First-principles data

Q: What does GGA-PBE give for platinum gallium boride (Pt2GaB) (Amm2, orthorhombic)?
A: The magnetization M is 0.0 Bohr magnetons per atom.

Task: estimate the r2SCAN+rVV10 result for intermetallic Ti2OsAu2 (I4/mmm, tetragonal).
Answer: volume per atom 16 Å3/atom